Calculated properties

crystal  case  functional  smallest distance between two Ag atoms [Å]  minimum Ag–Rh separation [Å]  Bader charge of the Ag solute [e]  normal expansion relative to the clean grain boundary [Å]
Ag at the Σ9 (114)[11̄0] symmetric tilt grain boundary in fcc Rh  substitutional solute on the Rh site, 3.26 atoms nm⁻²  r²SCAN  2.69  2.79  0.11  0.11